With transition-state theory on ωB97M-V//r2SCAN+rVV10, we obtain for the reaction O-H* + RuCpEt(CO)2 → O-RuEt(CO)2* + CpH (RuCpEt(CO)2 = dicarbonyl(cyclopentadienyl)(ethyl)ruthenium) at a full inhibitor layer of acetic acid (bound by AcOH + OH* → C2H3O2* + H2O; 0.7 per nm²) on methylated a-SiO2 (SiOCH model) with 2.8 Si-CH3 and 1.4 OH per nm² (surface cell area 1.45 nm², p = 10 Pa) (remark: not checked against measurements; one patch of a glass that a learned potential made; the slab may have a lower form; with estimated vibrations) a Arrhenius activation energy of the reaction from the adsorbed state (250 °C) of 1.99 eV, a log10 of the rate constant of the reaction from the adsorbed state in s⁻¹ (250 °C) of -6.8, a log10 of the reverse rate constant in s⁻¹ (250 °C) of 9.2, a Arrhenius activation energy of desorption of the gaseous product (250 °C) of 1.02 eV, a log10 of the rate constant of desorption of the gaseous product in s⁻¹ (250 °C) of 7.7 and a log10 of the reaction probability per collision (250 °C) of -21.3.